formula  symmetry  system  functional  computed smallest direct gap [eV]
LaYLu2O6  Pm  [100] axis strained uniaxially by +2%  DFT-r2SCAN  4.078
Sb2S3  -  2D sheet  DFT-PBE  1.382
K3ZnH5  I4/mcm  -1.5% biaxial strain in the (001) plane  HSE06@PBE  4.858
BaSrHfZrO6  Pmmm  -  DFT-HSE06  4.977